BaPdTe in I4_1md, No. 109, Br atom occupying a Te lattice site, at the defect's most favorable μ limit / r2SCAN+rVV10 with HSE06 band edges / charge-state +1 formation energy (EF at the VB maximum) 1.02 eV / charge-state 0 formation energy (EF at the VB maximum) 2.09 eV
half-Heusler TbPtSb, Ge atom occupying a Sb lattice site, at the defect's most favorable μ limit / r2SCAN with HSE06 band edges / formation energy (EF = Eg/2) 0.14 eV
AgInMo2O8 in P-3m1, (10-12) surface, ending in O (out of MoO4) over MoO3 (out of MoO4) and AgIn, from the bulk band edges / r2SCAN / CBM depth below vacuum 4.03 eV
Sr2TiO(PO4)2 in Cc, No. 9, Sr-site vacancy, Wyckoff site 4a, x = -0.0, y = 0.04, z = -0.0 / HSE06 / (+/0) level relative to the valence band maximum 1.39 eV / donor ionization energy (+/0) 3.15 eV / (0/2-) level relative to the valence band maximum 1.41 eV / (0/2-) level's depth below the conduction band minimum 3.13 eV
Ca9CdO10 in C2/m, N on O's site, site 4i at 0.25 0 0.75 / HSE06 / acceptor ionization energy (0/-) 2.25 eV / (0/-) level's depth below the conduction band minimum 2.84 eV
Zr(PO4)F in C2/c, No. 15, S atom occupying a F lattice site / r2SCAN with HSE06 band edges (remark: further charges may be stable) / acceptor ionization energy (0/-) 2.79 eV / (0/-) level's depth below the conduction band minimum 3.34 eV
hcp Er, Ir in dilute solid solution / r2SCAN (remark: it replaces Er) / solution energy E_sol (elemental solute reference) -0.20 eV / enthalpy of dissolution per solute atom at saturation 2.48 eV / solute relaxation volume -21.2 Å³ per solute atom
LaIrGe3 in I4mm, No. 107, Ge_Ir + Ir_Ge antisite pair, charge: 0 / r2SCAN / E_f (close antisite pair) 1.54 eV